Compound; Symmetry; System; Method; Bulk modulus [GPa]; experiment
RuCo3Si8; C2/m; -; GFN1-xTB (tight binding); 162; -
MnSnNP; P3m1; -; MACE-MPA-0 (machine-learned potential); 56; -
AlCo; Pm-3m; on the lattice of TiCo; GGA-PBE; 92; unstrained AlCo (CsCl type, Pm-3m): bulk modulus = 162 GPa
CoNiCu; I4mm; -; GGA-PBEsol; 205; -
KInSn; F-43m; -; GGA-PBEsol; 26; -
In2SbP; P-4m2; -; GGA-PBE; 46; -
GaScNAs; P3m1; -; PET-MAD-S 1.6 (machine-learned potential); 93; -
InAl2AsSb2; Cm; -; MACE-MPA-0 (machine-learned potential); 50; -
ordered Sn0.5Ge2.5N4; Pm; -; PET-OMAD-S (machine-learned potential); 135; -
CaGe3Se2S2; P4/mmm; -; PET-MAD-S 1.6 (machine-learned potential); 63; -
ordered Sn0.75Si0.25C; P-43m; -; SevenNet-l3i5 (machine-learned potential); 133; -
Co7Pd3; P3m1; -; MEAM (force field); 233; -